{"compound": "the aqueous reaction SiF3(NHBH2) + HF → BH2(NH2) + SiF4", "system": "undissociated molecules at 1 mol/L in pure water, no explicit solvent", "method": "r2SCAN-D4/SMD//B3LYP-D4", "remark": "checked against only a few measurements; the continuum hydrates HF too weakly", "ΔG of reaction (25 °C) [kJ/mol]": -73.9}